Q: What does HSE06-D3(BJ)//r2SCAN+rVV10 give for the etch step (*Si)GeF3 → *SiF + GeF2(g) (GeF2 leaving) on Si(111), with one H on each top Si atom (1.15 nm² cell) (remark: its k-points omit Γ, so the gap may be too wide)?
A: The slab LUMO energy vs. vacuum after reaction, with any gas-phase product removed is -3.66 eV.

Q: What does HSE06-D3(BJ)//r2SCAN+rVV10 give for the reaction O-As(NMe2)2* + H2O → O-As(NMe2)(OH)* + HNMe2 (co-reactant's ligand exchange; following O-H* + As(NMe2)3 → O-As(NMe2)2* + HNMe2; the grafted As is bonded to one O of the surface) on low-cristobalite SiO2(101) carrying 4.9 single (Q³) SiOH groups per 100 Å² (1.63 nm² cell)?
A: The energy of the slab's lowest unoccupied state relative to the vacuum level after reaction and removal of any gas-phase product is -1.02 eV.

Task: estimate the HSE06-D3(BJ)//r2SCAN+rVV10 result for the etch step (*Ge)(*GeH)2Ge• + CH3Cl(g) → (*Ge)(*GeH)2GeCl + CH3(g) (the dangling bond taking Cl from CH3Cl) on hydrogen-terminated germanium (110) with one Ge-H bond per top-layer atom (1.36 nm² cell) (remark: its k-points omit Γ, so the gap may be too wide).
Answer: slab LUMO energy vs. vacuum after reaction, with any gas-phase product removed -2.91 eV

Task: estimate the HSE06-D3(BJ)//r2SCAN+rVV10 result for the reaction C2H5* + H* → C2H6(g) (recombinative desorption) at the two atoms of one dimer (Ga-C2H5 and P-H) on otherwise clean GaP(001)-2×4 with mixed dimers (2.36 nm² cell) (remark: its k-points omit Γ, so the gap may be too wide; the surface rearranged as it relaxed).
Answer: energy of the slab's lowest unoccupied state relative to the vacuum level after reaction and removal of any gas-phase product -3.12 eV